When rhombohedral Ga2CoLi4 (space group R-3m) is calculated with DFT-r2SCAN, the mean atomic volume is 14 Å^3/atom. When Fr2Rb2Se (space group R-3m) is calculated with DFT-PBEsol, the mean atomic volume is 66 Å^3/atom.